Simulation summary

Compound  Space group  System  Functional  Result
Ba2Bi2O5  P21/c  (100) surface  r2SCAN meta-GGA  E_vac − E_VBM 5.00 eV
Li4MgO3  C2/c  -  HSEsol  theoretical min. direct gap 5.96 eV; density ρ 2.33 g/cm^3; decomposition energy (negative if stable) 70 meV per atom
Zr4TiGe3  I4/mcm  (101) surface  r2SCAN meta-GGA  γ_surf 1.79 J/m2
Cs₂TlAlF₆ (111)  Fm-3m  -  r²SCAN+rVV10  VBM depth below vacuum (semi-local functional) 5.87 eV; CBM depth below vacuum (semi-local functional) -0.12 eV